Simulation summary

formula  symmetry  theory  theoretical smallest direct gap [eV]
CdSn2I6  C2/m  HSE  2.564